ωB97X-D3(BJ) run on the transition state of the gas-phase oxidative addition Pt(CH3)2(cod) + CH3OH → PtH(CH3O)(CH3)2(cod), singlet path; cod: 1,5-cyclooctadiene finished: magnitude of ν_imag = 886 cm^-1, overall charge on the first reactant's atoms by Hirshfeld (stockholder) partitioning = 0.20 e
optB88-vdW//rev-vdW-DF2 run on dissociation of adsorbed CH3CHCH into adsorbed CH2CHCH and H on the Al/Ni-terminated NiAl(110) surface (remark: the same calculation in rev-vdW-DF2 missed its lab check) finished: transition-state energy relative to the adsorbed reactant = 1.36 eV
scalar-relativistic r2SCAN run on Li–Ta pair (neutral atoms, isolated), lowest electronic state located, positive if the negative end points away from Ta finished: net electric dipole at a pair distance of 0.4 Å = 0.77 D, net electric dipole at a pair distance of 0.45 Å = 0.71 D, net electric dipole at a pair distance of 0.5 Å = 0.92 D, net electric dipole at a pair distance of 0.6 Å = 1.40 D, net electric dipole at a pair distance of 0.7 Å = 1.79 D, net electric dipole at a pair distance of 0.8 Å = 1.96 D
r2SCAN with HSE06 band edges run on anatase TiO2, interstitial argon atom (Ar_{i}) (remark: the carriers may be the host's own; a lower state may be missing) finished: lowest stable defect charge state = 0.00 e
RPBE//rev-vdW-DF2 run on reaction Al(CH3CH(CH2)CH3)(N(CH3)2)* → Al(N(CH3)2)* + CH3CH(CH2)CH3* on Al/Sc-terminated Al3Sc(111) (remark: the barrier may be too low, as DFT didn't follow the whole path) finished: transition-state energy relative to the adsorbed reactant = 1.45 eV
rev-vdW-DF2//r2SCAN+rVV10 run on HNMe2 adsorbed on a free monolayer of WS2, adsorbed as the whole molecule, 0.72 per square nanometre (remark: not checked against measurements) finished: energy of adsorption, negative when adsorption is favorable = -0.37 eV
detailed balance with unit sticking on rev-vdW-DF2 run on c-C5H6/NiSi(111) (Ni/Si-terminated) (remark: this method missed its lab check on binding energies) finished: log10(kd/s⁻¹) for desorption at 200 °C = -1.5, log10(kd/s⁻¹) for desorption at 300 °C = 2.1, log10(kd/s⁻¹) for desorption at 400 °C = 4.6
r2SCAN+rVV10 run on Cl-covered W(110) at a coverage of 7.1 Cl atoms/nm², starting from the clean surface, reaction HCl(g) → Cl(surface) + 1/2 H2(g), periodic surface cell, 0.85 nm² in area (remark: this method missed its lab check) finished: mean differential reaction energy over the range from zero to this coverage = -1.97 eV
unimolecular rate theory on CCSD(T)//PBE0-D3(BJ) run on gaseous CH3CH(CH3)NCH2, partial pressure 10 Pa in 100 Pa of N2 (remark: the same calculation in ωB97M-V missed its lab check on main-group rates; faster routes may be missing) finished: decadic logarithm of the maximum total rate coefficient for single-step unimolecular decomposition in s⁻¹ at 100 °C = -23.0, decadic logarithm of the maximum total rate coefficient for single-step unimolecular decomposition in s⁻¹ at 200 °C = -13.9, decadic logarithm of the maximum total rate coefficient for single-step unimolecular decomposition in s⁻¹ at 300 °C = -8.1, decadic logarithm of the maximum total rate coefficient for single-step unimolecular decomposition in s⁻¹ at 400 °C = -3.9, temperature at which the upper bound on the total single-step unimolecular decomposition rate constant reaches 0.01 s⁻¹ = 460 °C
HSE06 at r2SCAN's lattice run on baddeleyite-type HfO2, carbon-tantalum pair (C_{O}–Ta_{Hf}), net charge -1, oxygen site of coordination number 4, defect symmetry C1 finished: bond length r(C–Ta) in the defect centre = 1.952 Å
PBEsol ΔSCF on r2SCAN+rVV10 geometries run on bare amorphous InGaZnO4 substrate, C atom (bonded to 2 H, C and Ga; one of 2 alike) of intact adsorbed GaEt3, adsorbed at an areal density of 0.86/nm² (remark: not checked against measurements; one small patch, and a learned potential made the glass; partly dissociated, with a bond stretched by over 18%; at best metastable, as a reacted form is lower) finished: core-level C 1s binding-energy shift (relative to C bonded to 2 H, C and Ga in gaseous GaEt3) = 0.01 eV
r2SCAN+rVV10 run on Al0.67Sc0.33N with 8.33% cation-site Ga doping in the layered-hexagonal (h-BN-type) phase, layers held planar, +1% biaxial strain relative to the wurtzite phase's (0001) plane, one Al28Sc16Ga4N48 SQS cell (remark: not checked against measurements) finished: energy above the wurtzite film = 183.5 meV per formula unit
LDA run on P42/nmc tetragonal HfO2 containing 75% zirconium on the metal sites, zero external stress, random alloy modelled by one Zr24Hf8O64 SQS (remark: the same calculation in r2SCAN+rVV10 missed its lab check) finished: energy above the polar orthorhombic phase (Pca2_1) = 24.6 meV per formula unit
ωB97M-V//ωB97X-D3(BJ) run on the gas-phase dissociative electron attachment e⁻ + Nb(NtBu)Br3 → NbBr3 + NtBu⁻ (remark: not checked against measurements; the double hybrid and the other functionals disagree) finished: thermochemical onset at 0 K = 5.19 eV
PBEsol with spin-orbit coupling run on two-dimensional SnSe monolayer with the SnS-type lattice, biaxial strain of -2%, optimized from a polar starting geometry (remark: not checked against measurements; it has no polar well) finished: vacuum-aligned VBM (upper-side vacuum as zero, at 0.84 of the Γ-to-Y path) = -3.919 eV, conduction band minimum relative to the vacuum above (at 0.84 of the way from Γ to X) = -3.420 eV
r2SCAN-D4//PBE0-D3(BJ) run on gas-phase reaction AsH2(tBu) + NH3 → AsH2(NH2) + isobutane (remark: not checked against measurements) finished: enthalpy change of the reaction at 298 K = 14.7 kJ mol⁻¹
RPBE//rev-vdW-DF2 run on the reaction Si2H6* → SiH3SiH2* + H* on Si-terminated CoSi2(111) precovered with 3.6 CO per nm², 1.12 nm² cell (remark: not checked against measurements) finished: reaction energy for separately adsorbed reactants and products = -0.22 eV
ωB97X-D3(BJ) run on gas-phase protonolysis TS for TaI5 + N2H4 → Ta(NH2NH)I4 + HI, singlet pathway, elementary step 1 of 2 finished: d(H–I) for the bond formed by the reaction = 2.39 Å, Mayer bond order of the new H–I bond made by the reaction = 0.21
LAK on r2SCAN geometries run on amorphous In-Ga-Zn oxide (In:Ga:Zn = 5:1:6), O atom (bonded to 2 In, 1 Ga and 1 Zn; 3.97 Å from the defect) at interstitial H (charge +1; as a hydroxyl; nearest metals Zn at 2.4 Å, Zn at 2.6 Å, In at 2.7 Å, In at 2.9 Å and Zn at 3.0 Å) (remark: such values missed their lab check; a learned potential made the glass) finished: ¹⁷O NMR quadrupolar coupling parameter C_Q = -2.06 MHz
PBEsol on r2SCAN+rVV10 geometries run on w-Al0.67Sc0.33N(0001) capacitor (Al(111) electrodes, shorted, V = 0), 8 cation planes thick, ordered alloy with zigzag chains of the rarer cation, fcc Al strained to fit the film, abrupt single-domain model, with 1 N added for each outermost cation at its top interface (remark: not checked against measurements; an electrode reconstructed; a band edge is near the Fermi level in r2SCAN+rVV10, so carriers may spill into the film) finished: change in mean electron barrier of both interfaces on polarization reversal (Pup − P_down) = -0.78 eV
rev-vdW-DF2 run on otherwise pristine 2×1-reconstructed silicon (001) surface, band of the Si-Cl stretch of Cl bonded to Si (mixed with the motion of the slab's own bonds; one mode per cell) at the reacting site before the step Cl* + H* → HCl(g) (at neighbouring atoms of two dimers in one row (Si-Cl and Ge-H)), computational cell 2.4 nm² in area finished: harmonic wavenumber = 497 cm^-1
r2SCAN+rVV10 run on Mg-Si co-doped wurtzite AlN with 4.17% Mg and 4.17% Si on the cation sites, zero external stress, random alloy modelled by one Al44Mg2Si2N48 SQS finished: mean net Bader charge of Al = 2.50 e, mean net Bader charge of Mg = 1.69 e, mean net Bader charge of Si = 3.15 e, mean net Bader charge of N = -2.49 e
transition-state theory on r2SCAN+rVV10 (no better than guessing on published processes) run on clean W(110) vs. amorphous SiO2 with 4.1 OH/nm², initial uptake of bis(acetylacetonato)dicarbonylruthenium with no inhibitor, partial pressure of the precursor: 10 Pa (remark: this method missed its lab check on sticking probabilities; first steps on ideal surfaces, not a film's selectivity; one patch of a glass that a learned potential made; the limits are for a further step that takes 1 s or no time; the slab has a lower form; this approach missed its lab check on selectivity; uptake on SiO2 is rough; uptake on W(110) may be too high) finished: lower limit of the common logarithm of the W(110)-to-SiO2 uptake-rate ratio at 150 °C = 5.9, upper limit of the common logarithm of the uptake rate on W(110) divided by that on SiO2, 150 °C = 11.0
RPBE on r2SCAN+rVV10 geometries run on one Bi atom on free-standing monolayer 1T-TiS2 with one S vacancy in the upper face (remark: not checked against measurements) finished: permeation barrier through the sheet from the upper side, relative to the adsorption site where the atom lands = 3.08 eV, Eb(bottom→top) through the sheet, referenced to the landing site = 2.28 eV
r2SCAN run on O interstitial in amorphous In-Zn-O (In:Zn = 2:1), site whose q = 0 relaxed structure is a peroxide, In–O distances 2.20 and 2.26 Å to one O and 2.18, 2.26 and 2.31 Å to its partner (remark: a learned potential made the glass; not checked against measurements, and a related check on crystals missed; a single hole may be bound too weakly; one site in one model) finished: effective correlation energy U_eff = 0.09 eV
scalar-relativistic LDA run on C–Cl pair (neutral atoms, isolated), lowest state found, E(AB) − E(A) − E(B) (remark: not checked against measurements) finished: pair interaction energy at an interatomic distance of 0.8 Å = 65.42 eV, pair interaction energy at an interatomic distance of 0.9 Å = 35.62 eV, pair interaction energy at an interatomic distance of 1 Å = 17.57 eV, pair interaction energy at an interatomic distance of 1.1 Å = 6.950 eV, pair interaction energy at an interatomic distance of 1.2 Å = 0.848 eV, pair interaction energy at an interatomic distance of 1.3 Å = -2.547 eV
r2SCAN run on amorphous In-Ga oxide (In:Ga = 1:2), O atom (bonded to 2 In and 1 Ga; 2.60 Å from the defect) at an O vacancy (charge +2; the missing O was bonded to 4 In; nearest metals In at 2.0 Å, In at 2.2 Å, In at 2.5 Å, Ga at 3.2 Å and In at 3.5 Å) (remark: not checked against measurements; a learned potential made the glass; includes a lasting rearrangement of the glass; without the cell's charged background, about 0.2 eV higher per unit of positive charge; with the core hole its sign may differ) finished: initial-state ΔBE(O 1s) vs. the O mean in the defect-free film = 0.33 eV, initial-state oxygen 1s core-electron binding energy minus that of the same atom without the defect = 0.35 eV
ωB97X-D3(BJ) run on gaseous IrO2Cl⁺, doublet, cation of: chlorodioxoiridium finished: zero-point energy EZP = 0.198 eV
PBE0-D3(BJ)//ωB97X-D3(BJ) run on gas-phase dissociative ionization e⁻ + nOctSH → CH2CH2CH2CH2CH2CH2SH + C2H5⁺ + 2 e⁻, parent molecule: 1-octanethiol (remark: not checked against measurements) finished: thermochemical onset at 0 K = 11.76 eV
RPBE on rescaled r2SCAN geometries run on added oxygen atom in amorphous Al60Ti40, mean over sampled cells, zero-point vibrations neglected (remark: not checked against measurements; a learned potential made the glass) finished: solution energy per atom at the most stable site relative to triplet O2 gas = -4.18 eV
harmonic transition-state theory on r2SCAN+rVV10//rev-vdW-DF2 run on acac loss from adsorbed CuO(acac), giving CuO* + acac*, on Cu(111), acac: acetylacetonate (remark: the same calculation in rev-vdW-DF2 missed its lab check on barriers; an earlier saddle may be higher) finished: log10 k_fwd (s⁻¹) at 200 °C = 4.2, log10 k_fwd (s⁻¹) at 300 °C = 5.8, log10 k_fwd (s⁻¹) at 400 °C = 7.0, log10 of the reverse rate constant in s⁻¹ at 300 °C, per site at unit coverages = 12.5
PBE0-D3(BJ) run on gas-phase reaction CHCCHCCHCHO → CHCCCCHCHO + H (remark: not checked against measurements) finished: molar reaction enthalpy at 298 K = 317.1 kJ mol⁻¹, ΔS at 298 K and 1 bar = 112 J/(mol K)